Simulation summary

amorphous Sn₀.₈Zr₀.₁₄Zn₀.₀₆O₁.₉₄ was studied in r2SCAN+rVV10 (remark: a learned potential made the glass), where its density equals 6.36 g/cm³. amorphous Zn₀.₇Ga₀.₁₅Si₀.₁₅O₁.₂₂₅ was studied in r2SCAN+rVV10 (remark: a learned potential made the glass), where its density equals 4.847 g/cm³, its Young's modulus equals 84.058 GPa, its mean coordination of the cations equals 4.124, its mean bond length equals 1.908 Å and its formation energy equals -1.914 eV/atom.